orthorhombic BN [Fmm2], +2.4% uniaxial strain along [100], other dimensions held by r2SCAN+rVV10 => electron effective mass 0.47 m_0
tetragonal ZrHfSr2O6 [I4/m], -0.8% biaxial strain in the (001) plane by DFT-LDA => electron effective mass 0.66 m_0
rhombohedral ZnGaInO4 [R3m], +0.8% biaxial strain in the (0001) plane by RPBE => electron effective mass 0.19 m_0 [observed: unstrained ZnGaInO4 (amorphous): electron mass = 0.34 m_e]
trigonal MoWSTe3 [P3m1], -2.4% biaxial strain in the (0001) plane by DFT-LDA => electron effective mass 0.48 m_0
hexagonal MgPbSSe [P63mc] by rev-vdW-DF2 => electron effective mass 0.38 m_0
GaP by DFT (PBE) (remark: doubtful) => electron effective mass 0.10 m_0 [observed: electron mass = 0.25 m_e (n-type, cyclotron mass, B along [100], pulsed-field cyclotron resonance)]
trigonal Ga2O3 [P3121] by PW91 => electron effective mass 0.30 m_0 [observed: Ga2O3 (β, C2/m): electron mass = 0.28 m_e (single crystal, approximate)]
hexagonal MoWSe4 [P-6m2], +1% biaxial strain in the (0001) plane by GFN1-xTB (tight binding) => electron effective mass 0.99 m_0
orthorhombic TiGeSi2O8 [Immm], -1% biaxial strain in the (100) plane by DFT (PBEsol) => electron effective mass 0.98 m_0
BaPbSn2O6 [Cm] by r2SCAN meta-GGA => electron effective mass 0.25 m_0
monoclinic TaSbO5 [Pm], +1.6% biaxial strain in the (100) plane by GLLB-SC => electron effective mass 0.53 m_0
monoclinic MnBaAsCl [Cm] by vdW-DF-C09 => electron effective mass 0.95 m_0
monoclinic ZrHfSe4 [P21/m], -2% uniaxial strain along [100] by GLLB-SC => electron effective mass 0.40 m_0
NaBiO3 [R3c] by DFT (PBE) => electron effective mass 0.71 m_0
cubic Cu2S [Pn-3m] by DFT (PBEsol) => electron effective mass 0.21 m_0
tetragonal Ge5SiN8 [I-4], +2.4% biaxial strain in the (001) plane, other dimensions held by DFT (PBEsol) => electron effective mass 0.22 m_0
rhombohedral InBAsSb [R3m] by LAK (remark: doubtful: the gap is so narrow that the bands may be inverted) => electron effective mass 0.05 m_0
monoclinic SnMg3O4 [Cm] by DFT (PBEsol) (remark: doubtful) => electron effective mass 1.23 m_0
PbSiBr6 [C2] by PBE+D3(BJ) (remark: doubtful) => electron effective mass 1.51 m_0
orthorhombic PbGeS2 [Pmc21], -1.5% uniaxial strain along [100], other dimensions held by optB88-vdW => electron effective mass 0.62 m_0
hexagonal AlInO3 [P63/mmc] by DFT (PBE) => electron effective mass 0.28 m_0
monoclinic GeSi2N4 [P21/m], at 15 GPa by DFT (PBEsol) => electron effective mass 0.49 m_0
monoclinic ZnMgO2 [Cm], +1% biaxial strain in the (100) plane by DFT (PBEsol) => electron effective mass 0.26 m_0
Ba3MgNb2O9 [P-3m1], at 2.5 GPa by GLLB-SC => electron effective mass 0.91 m_0